With TASK on r2SCAN geometries, we obtain for AlSb (F-43m) with C on 6.25% of the Al sites (1.1×10²¹ cm⁻³) (periodic array of neutral dopants, at the undoped r2SCAN+rVV10 lattice, no spin-orbit coupling) (remark: not checked against measurements) a fraction of the conduction band edge state on carbon of 8.5 % and a difference in conduction band edge energy between spin channels (minority minus majority) of 0.092 eV.